Crystal	Space group	Case	Method	Remark	Result
gas-phase dissociation SbMe2(NiPr2)⁺ → SbMe(NiPr2)⁺ + CH3	-	-	ωB97M-V//ωB97X-D3(BJ)	not checked against measurements; the ion is at best metastable	ΔE$_{diss}$(0 K) 1.67 eV
Ge at the (11$\bar{2}$1)[1$\bar{1}$00] symmetric tilt grain boundary of hcp Ru	-	solute swapped for a Ru atom 0.7 Å from the plane of the boundary, one per 0.84 nm² of boundary area	r²SCAN	this method missed its lab check	E$_{seg}$ vs. substitutional solute in bulk Ru (E$_{seg}$ < 0: segregation favored) -0.72 eV
zinc blende BN	-	magnesium–silicon complex (MgB–SiB), Q = +1, S = 1/2, point group ~Cs	HSE	-	summed spin population Σρ(B) -0.02 electrons; summed spin population Σρ(Mg) 0.03 electrons; summed spin population Σρ(N) 0.98 electrons; summed spin population Σρ(Si) 0.00 electrons
hydroxylated anatase TiO$_{2}$ (001) facet with 4.7 singly coordinated OH groups per nm²	-	C atom (in C8H19O3Ti; bonded to 3 H and C; one of 6 alike) of the adsorbed product of the step O-Ti(OtBu)3* + H2O → O-Ti(OH)(OtBu)2* + tBuOH (earlier: Ti(OtBu)4 binds at O-H and loses OtBu as tBuOH), 0.78 nm⁻² coverage	r²SCAN ΔSCF on r²SCAN+rVV10 geometries	its lab check passed, but had no case like this; the real surface's full reconstruction is left out; the product may have lower forms	C 1s core ionization energy (relative to the vacuum level of the surface with no adsorbate, calibrated using one experimental peak) 290.13 eV
pure-water hydrolysis of Si-O in Si(C$_{6}$H$_{5}$)(OH)$_{2}$-OSiH$_{3}$, a cluster model of a low-κ film or a silane monolayer	-	neat H₂O, associative path, 3 added explicit H₂O	LC-ωPBE-D3(BJ)/SMD//B3LYP-D4	this method missed its lab check; in ωB97M-V/SMD it lies below a neighboring minimum, so is no barrier from that side	Gibbs free energy of TS3 (Si-O bond cleavage and H transfer) relative to the separated reactants at 25 °C 77.7 kJ mol⁻¹
GaSb	F-43m	recoiling Sb atom, bonded to 4 Ga, 144-atom cell at 0 K, kicked along [0.75 0.4 1], 54° from pointing at a bonded neighbour, on a line that passes 1.4 Å from the Sb atom 4.1 Å ahead, one trajectory after a recoil of 13.1 eV	PBEsol on r²SCAN geometries	not checked against measurements	trajectory maximum of E$_{pot}$ − E$_{pot}$(perfect crystal) 9.72 eV
sapphire (Al$_{2}$O$_{3}$)	-	iron interstitial (Fe$_{\mathrm{i}}$), defect charge +3, spin moment 1 μ$_{B}$, 1×10²⁰ defects per cm³, 300 K, BTE-RTA, phonon-electron scattering not included	r²SCAN + T-matrix and Boltzmann transport	this method missed its lab check on dopants that give free carriers; the defect's scattering is probably a little low; leaves out scattering by the defect's spin or reorientation	upper cutoff frequency for 50% of the cumulative phonon thermal conductivity 3.9 THz; phonon mean free path (MFP) at which cumulative κ reaches 50% of the total 67 nm
SiO2 on the polar faces of 4H-SiC	-	Si atom (bonded to 4 O at 1.56 to 1.81 Å; 3.0 Å from the defect's centre; 4.8 Å into the amorphous SiO2 from the interface at the C face (000-1) of 4H-SiC) at an O vacancy (charge +2; 2.5 Å into the amorphous SiO2 from the interface at the C face (000-1) of 4H-SiC) in a stack	PBEsol ΔSCF on HSE06 geometries	atoms' shifts narrowly missed their lab check; one small model of the interface; atoms move off their sites; a final state kept from drawing electrons into an empty level; the frozen core made Si's shifts 12% too large in test molecules; not converged with the cell's size	Si 2p core-level shift relative to the same atom in the defect-free structure 1.97 eV; initial-state Si 2p binding energy shift relative to the same atom in the defect-free structure 1.93 eV